{"compound": "AuLuGe", "space_group": "P63mc, #186", "system": "(11-20) slab, 6.7 Å film", "method": "PET-OMat-S (machine-learned potential)", "surface energy per unit area [J/m^2]": 1.16}
{"compound": "CuCo5", "space_group": "Cm, #8", "method": "MACE-MPA-0 (machine-learned potential)", "B0 [GPa]": 179}
{"compound": "HfSnO3", "space_group": "R-3, #148", "method": "r2SCAN+rVV10", "ΔEf [eV per atom]": -2.85}
{"compound": "Cu6Ni", "space_group": "C2/m, #12", "system": "(100) slab, 8.3 Å film", "method": "MACE-MPA-0 (machine-learned potential)", "surface energy per unit area [J/m^2]": 1.47}